Computed values

Task: estimate the HLE17 result for the (010) face of F₈MgSrZn₂ in Cmmm (10.6 Å thick).
Answer: ionization energy 9.86 eV

Task: estimate the DFT-PBEsol result for the (010) face of CrN₆Ti₅ in C2/m (4.4 Å thick) (remark: not the ground state).
Answer: calculated band gap 0.00 eV

Task: estimate the hybrid DFT (HSE06) result for BrCl₂Rb in P6₃/mmc.
Answer: calculated widest gap near the Fermi level 3.813 eV and calculated gap between filled and empty levels 3.813 eV

Q: What does PBEsol+D3 give for the (110) surface of Hg2SeTe in Pmn21 (12.0 Å film)?
A: The electron affinity is 4.21 eV.

Q: What does DFT (r2SCAN) give for the (001) surface of ZrTa5Mo6 in Immm (13.6 Å film)?
A: The mean distance to the nearest neighbour is 2.751 Å, the distance between the film's outermost nuclei is 11.43 Å and the shortest distance between two atoms is 2.701 Å.

Task: estimate the rVV10 result for a 2D sheet of Mo₃S₅Te in Cm (2 monolayers) (remark: doubtful).
Answer: electron affinity 3.96 eV

Task: estimate the DFT-PBEsol result for Ge substituting for Al (site 1 of 3) in GaAl5N5P in R3 (1 in 10).
Answer: substitution energy 3.52 eV

Task: estimate the DFT-PBEsol result for the (001) face of Ag₃AuMg in Cmcm (8.1 Å thick).
Answer: surface energy 1.18 J/m2

Q: What does optB88-vdW give for HfIn₇Pt₁₂ in P3m1 (two widely spaced dopants) (remark: doubtful: it includes the strain energy of another functional's geometry)?
A: The interaction energy of the pair (negative for attraction) is -0.400 eV.

Q: What does r²SCAN+D4 give for ordered In₀.₂Al₀.₈P₀.₈As₀.₂ in Imm2 (remark: doubtful)?
A: The hole mass (harmonic mean over directions) is 0.370 m_e.

Task: estimate the WC result for the (010) face of baddeleyite-type O₂Ti (9.7 Å thick).
Answer: electron affinity 2.14 eV
When O2Ti (phase not stated) is measured, the electron affinity is 4.1 eV.

Q: What does DFT-PBEsol give for FeIr3 in Pm-3m?
A: The density of states within about 0.4 eV of the Fermi level is 1.119 states/eV per atom and the largest spin moment on one atom is 0.000 μB.

Q: What does DFT-PBEsol give for Sc4Ga2Ge3O15 in Cc?
A: The energy of formation is -2.55 eV/atom.

Q: What does r²SCAN+SOC give for the (001) surface of Ta2AlO6 in P42/mnm (17.9 Å film) (remark: doubtful: it includes the strain energy of another functional's geometry)?
A: The surface energy is 1.61 J/m2.

Q: What does v2-sregTM give for the (11-20) surface of Sc2TeSe in P-6m2 (9.7 Å film)?
A: The density of states within about 0.2 eV of the Fermi level is 0.788 states/eV per atom.

Task: estimate the PET-OMat-S (machine-learned potential) result for Ge substituting for Si in YCuSi in P63/mmc (1 in 8).
Answer: substitution energy -0.06 eV

Task: estimate the DFT (r2SCAN) result for a Si_Ge center (next to 2 Ge, 5 Hf and 4 Mo) in Ge₆Hf₅Mo₅ in P321 (site fraction 1/12).
Answer: density of states within about 0.4 eV of the Fermi level 0.609 states/eV per atom

Q: What does hybrid DFT (HSE06) give for a Li_Si⁰ center in LiNiScSi in F-43m (supercell size: 32 atoms, reference: pure elements) (remark: doubtful: it includes the strain energy of another functional's geometry)?
A: The defect formation energy is 3.61 eV.

Q: What does hybrid DFT (HSE06) give for a Va_Ti⁰ center (6-fold site) in Sb₅Ti₁₀V in C2 (simulation box of 32 atoms)?
A: The density of states within about 0.4 eV of the Fermi level is 0.577 states/eV per atom.

Task: estimate the DFT (r2SCAN) result for a neutral Ca-on-Sr antisite in SrCaHgP2 in Cmc21 (30-atom cell, from the pure elements).
Answer: defect formation energy 0.27 eV

Q: What does DFT-PBEsol give for the (110) face of C₂Cr₃ in Cmcm (10.7 Å thick)?
A: The density of states within about 0.2 eV of the Fermi level is 0.857 states/eV per atom.

Task: estimate the hybrid DFT (HSE06) result for the (11-20) face of CoNi₃Pt₂ in P3m1 (3.9 Å thick) (remark: doubtful: it includes the strain energy of another functional's geometry).
Answer: surface energy 1.86 J/m2

Task: estimate the hybrid DFT (HSE06) result for Ni₂PdSc₃ in P4/mmm (remark: doubtful: it includes the strain energy of another functional's geometry).
Answer: energy of formation -0.68 eV/atom

Q: What does HISS give for a neutral Ge-on-Ca antisite in Ca2RuNiGe2 in P-4m2 (24-atom cell)?
A: The density of states within about 0.4 eV of the Fermi level is 0.338 states/eV per atom.

Task: estimate the DFT-PBEsol result for the (11-20) surface of RbLiGeF6 in P312 (10.4 Å film).
Answer: electron affinity 3.57 eV

Q: What does PET-OMAD-S (machine-learned potential) give for AuBa₄PSTe in Pm?
A: The shear modulus (Hill average) is 17.41 GPa, the Young's modulus (Hill average) is 44.35 GPa, the highest zone-centre vibration of the computed cell is 211.6 cm⁻¹, the Poisson's ratio (Hill average) is 0.274, the longitudinal speed of sound in a polycrystal is 3.211 km/s and the transverse speed of sound in a polycrystal is 1.792 km/s.

Q: What does vdW-DF-cx give for β-Cl₃Tc?
A: The density of states within about 0.4 eV of the Fermi level is 0.700 states/eV per atom.

Q: What does hybrid DFT (HSE06) give for the (100) surface of Ga2Al3P5 in C2 (4.3 Å film)?
A: The surface energy is 1.19 J/m2.

Task: estimate the r²SCAN+D3(BJ) result for a v_Te⁰ center (site 2 of 2) in Sr₄Te₃ in R-3m (28-atom supercell, Sr-rich conditions).
Answer: defect formation energy 0.59 eV

Task: estimate the r²SCAN+D4 result for the (001) face of alpha-HgNa (10.3 Å thick).
Answer: density of states within about 0.2 eV of the Fermi level 0.354 states/eV per atom

Task: estimate the N12-SX result for the (11-20) surface of Rb2HfF6 in P-3m1 (6.1 Å film).
Answer: calculated smallest direct gap 7.976 eV

Q: What does HISS give for C54 Si₂Ti?
A: The density of states within about 0.4 eV of the Fermi level is 0.274 states/eV per atom.